First-principles data

* clean TiN(100) surface, reaction [C4H9S]* + Mo(NMe2)4 → NMe2* + [C4H9S]Mo(NMe2)3 (Mo(NMe2)4 = tetrakis(dimethylamido)molybdenum) at a full inhibitor layer of butanethiol (bound by BuSH → C4H9S* + ½ H2; 5.6 per nm²), less one molecule per cell,, 1.78 nm² supercell, gas pressure 10 Pa: transition-state theory on optB88-vdW//r2SCAN+rVV10 (remark: not checked against measurements; from a constrained structure, not a true saddle; its electronic state is in doubt; the reference layer relaxed to a lower form; with estimated vibrations) activation energy of the reaction from the adsorbed state, from the local Arrhenius slope at 250 °C 3.96 eV, decadic logarithm of the rate coefficient in s⁻¹ for reaction out of the adsorbed state at 250 °C -30.2, log10 γ (γ = reaction probability per collision) at 250 °C -40.7
* a-SiO2 (4.1 OH/nm²), reaction O-H* + Ru(EtCp)2 → O-Ru(EtCp)* + EtCpH (Ru(EtCp)2 = bis(ethylcyclopentadienyl)ruthenium) at a full inhibitor layer of bis(dimethylamino)dimethylsilane (bound by SiMe2(NMe2)2 + H* → SiC4H12N* + C2H7N; 2.1 per nm²), 1.45 nm² supercell, gas pressure 10 Pa: transition-state theory on HSE06-D3(BJ)//r2SCAN+rVV10 (remark: not checked against measurements; one patch of a glass that a learned potential made; the slab has a lower form; with estimated vibrations) activation energy of the reaction from the adsorbed state, from the local Arrhenius slope at 250 °C 3.44 eV, decadic logarithm of the rate coefficient in s⁻¹ for reaction out of the adsorbed state at 250 °C -22.1, log10 of the reverse rate constant in s⁻¹ at 250 °C 7.3, log10 γ (γ = reaction probability per collision) at 250 °C -33.1
* Ge(100)-p(2×2) (bare surface, buckled dimers), reaction SiH4 → SiH3* + H*, 1.28 nm² supercell, gas pressure 10 Pa: transition-state theory on optB88-vdW//r2SCAN+rVV10 (remark: r2SCAN+rVV10 missed its lab check on sticking probabilities; a lower path may exist) activation energy of the reaction from the adsorbed state, from the local Arrhenius slope at 250 °C 0.69 eV, decadic logarithm of the rate coefficient in s⁻¹ for reaction out of the adsorbed state at 250 °C 5.6, log10 of the reverse rate constant in s⁻¹ at 250 °C -2.4, log10 of the site-normalized forward reaction rate in s⁻¹ at 250 °C, treating the reaction as irreversible -1.8
* bare W(110) slab, reaction Si(nPr)Cl3 → SiC3H7* + Cl* + Cl* + Cl* (Si(nPr)Cl3 = trichloro(propyl)silane), 1.13 nm² supercell, gas pressure 10 Pa: transition-state theory on rev-vdW-DF2//r2SCAN+rVV10 (remark: this method missed its lab check on sticking probabilities; a higher saddle may lie on the way; an approximate top, which may be no true saddle; with estimated vibrations) activation energy of the reaction from the adsorbed state, from the local Arrhenius slope at 250 °C 0.21 eV, decadic logarithm of the rate coefficient in s⁻¹ for reaction out of the adsorbed state at 250 °C 10.2, log10 of the reverse rate constant in s⁻¹ at 250 °C -30.7, log10 γ (γ = reaction probability per collision) at 250 °C -0.5
* bare Cu(111) slab, reaction HfCl4 → HfCl3* + Cl* at a full inhibitor layer of butyl(dimethylamino)dimethylsilane (bound by SiMe2(nBu)(NMe2) → SiC8H20N* + ½ H2; 1.3 per nm²), 1.48 nm² supercell, gas pressure 10 Pa: transition-state theory on rev-vdW-DF2//r2SCAN+rVV10 (remark: not checked against measurements; from a constrained structure, not a true saddle; the top may be a constrained point on the way into the layer; with estimated vibrations) activation energy of the reaction from the adsorbed state, from the local Arrhenius slope at 250 °C 0.13 eV, decadic logarithm of the rate coefficient in s⁻¹ for reaction out of the adsorbed state at 250 °C 10.8, log10 of the reverse rate constant in s⁻¹ at 250 °C 10.4, log10 of the site-normalized forward reaction rate in s⁻¹ at 250 °C, treating the reaction as irreversible 2.2
* a-TiO2 (4.1 OH/nm²), reaction O-H* + HfCl4 → O-HfCl3* + HCl at a full inhibitor layer of acetic acid (bound by AcOH + OH* → C2H3O2* + H2O; 4.1 per nm²), less one molecule per cell,, 1.46 nm² supercell, gas pressure 10 Pa: transition-state theory on ωB97M-V//r2SCAN+rVV10 (remark: not checked against measurements; one patch of a glass that a learned potential made; with estimated vibrations) activation energy of the reaction from the adsorbed state, from the local Arrhenius slope at 250 °C 0.68 eV, decadic logarithm of the rate coefficient in s⁻¹ for reaction out of the adsorbed state at 250 °C 6.5, log10 of the reverse rate constant in s⁻¹ at 250 °C 11.2, Arrhenius activation energy for desorption of the gaseous product at 250 °C 0.30 eV, log10(k_des/s⁻¹) of the gaseous product at 250 °C 12.9, log10 γ (γ = reaction probability per collision) at 250 °C 0.0
* bare Co(0001) slab, reaction Mo(NMe2)4 → C8H23MoN4* + H* (by C-H scission; Mo(NMe2)4 = tetrakis(dimethylamido)molybdenum), 0.84 nm² supercell, gas pressure 10 Pa: transition-state theory on rev-vdW-DF2//r2SCAN+rVV10 (remark: this method missed its lab check on sticking probabilities; crowded by its periodic images; with estimated vibrations) activation energy of the reaction from the adsorbed state, from the local Arrhenius slope at 250 °C 0.57 eV, decadic logarithm of the rate coefficient in s⁻¹ for reaction out of the adsorbed state at 250 °C 8.1, log10 of the reverse rate constant in s⁻¹ at 250 °C 1.6, log10 γ (γ = reaction probability per collision) at 250 °C 0.0
* amorphous HfO2 with 6.7 OH per nm², reaction O-H* + Hf(MeCp)2Me(OMe) → O-Hf(MeCp)2(OMe)* + CH4 (Hf(MeCp)2Me(OMe) = methoxo(methyl)bis(methylcyclopentadienyl)hafnium) at a full inhibitor layer of (dimethylamino)trimethylsilane (bound by SiMe3(NMe2) + H* → SiC3H9* + C2H7N; 2.5 per nm²), less one molecule per cell,, 1.19 nm² cell, gas at 10 Pa: transition-state theory on rev-vdW-DF2//r2SCAN+rVV10 (remark: not checked against measurements; a spectator ligand has slipped on or left its metal; an unconfirmed saddle; one patch of a glass that a learned potential made; with estimated vibrations) activation energy of the reaction from the adsorbed state, from the local Arrhenius slope at 250 °C 1.47 eV, decadic logarithm of the rate coefficient in s⁻¹ for reaction out of the adsorbed state at 250 °C -3.6, log10 of the reverse rate constant in s⁻¹ at 250 °C -3.3, log10 γ (γ = reaction probability per collision) at 250 °C -14.3